Simulation summary

Calculations on rhombohedral SnSb2Te (R3m, no. 160) with r2SCAN yield a net magnetization of 0.00 μB per atom. Calculations on trigonal Al19Y20B18 (P321, no. 150) with r2SCAN yield a density ρ of 4.28 g cm⁻³, a cohesive energy E_c of 5.13 eV per atom and a D(E_F) of 0.419 per eV per atom. Calculations on Bi2SnSe4 (R-3m) with r2SCAN+rVV10 yield a net magnetization of 0.00 μB per atom. Calculations on hexagonal IrLi (P-6m2, no. 187) with r2SCAN yield a phonon-limited resistivity along the most conductive direction at room temperature of 6.66 μΩ cm, a ρ_max/ρ_min over crystal directions of 286.08, a ρ_ph(77 K) from Ziman's formula with r2SCAN of 1.76 μΩ cm, a r2SCAN phonon-limited TCR at room temperature of 0.354 % per K, an electron transport lifetime τ_tr at room temperature (Drude model, r2SCAN) of 9.4 fs and a ħω_p (r²SCAN) of 7.23 eV.